DFT results

r2SCAN+rVV10 run on MgCdSn2As4 (I-4), at 300 K finished: median MFP of heat-carrying phonons = 230 nm, median vg of heat-carrying phonons = 2.0 km/s, median heat-carrier lifetime = 89 ps
r²SCAN run on FO2Ru (Pnna), T = 300 K finished: median MFP of heat-carrying phonons = 48 nm, median vg of heat-carrying phonons = 2.4 km/s, median heat-carrier lifetime = 17 ps
r2SCAN+rVV10 run on Yb(OH)2Cl (Pnma), at 300 K finished: median MFP of heat-carrying phonons = 21 nm, median vg of heat-carrying phonons = 2.2 km/s, median heat-carrier lifetime = 8.4 ps
r²SCAN run on O6PdRb2Tl2 (C2/m), T = 300 K finished: median MFP of heat-carrying phonons = 23 nm, median vg of heat-carrying phonons = 2.2 km/s, median heat-carrier lifetime = 10 ps
r2SCAN+U run on AlCrGeO6 (P42nm), T = 300 K finished: median MFP of heat-carrying phonons = 54 nm, median vg of heat-carrying phonons = 5.0 km/s, median heat-carrier lifetime = 9.5 ps
r2SCAN+rVV10 run on defect chalcopyrite Al2Te4Zn, T = 600 K finished: median MFP of heat-carrying phonons = 45 nm, median vg of heat-carrying phonons = 1.9 km/s, median heat-carrier lifetime = 21 ps
r²SCAN run on BiCa2O6V (Cmc21), T = 300 K finished: median MFP of heat-carrying phonons = 16 nm, median vg of heat-carrying phonons = 2.4 km/s, median heat-carrier lifetime = 6.4 ps
r2SCAN+rVV10 run on In2Mg2SSe4 (P-3m1), T = 300 K finished: median MFP of heat-carrying phonons = 25 nm, median vg of heat-carrying phonons = 1.8 km/s, median heat-carrier lifetime = 14 ps
r2SCAN+rVV10 run on As4CdGe2Mg (I-4), T = 300 K finished: median MFP of heat-carrying phonons = 210 nm, median vg of heat-carrying phonons = 2.2 km/s, median heat-carrier lifetime = 78 ps
r²SCAN run on GaTiSbO6 (P42nm), at 600 K finished: median MFP of heat-carrying phonons = 20 nm, median vg of heat-carrying phonons = 4.0 km/s, median heat-carrier lifetime = 4.5 ps
r²SCAN run on alumotantite (AlO4Ta), T = 300 K finished: median MFP of heat-carrying phonons = 48 nm, median vg of heat-carrying phonons = 3.3 km/s, median heat-carrier lifetime = 13 ps
r²SCAN run on Cr3Si-type Mo3Sn, T = 600 K finished: median MFP of heat-carrying phonons = 20 nm, median vg of heat-carrying phonons = 2.6 km/s, median heat-carrier lifetime = 6.9 ps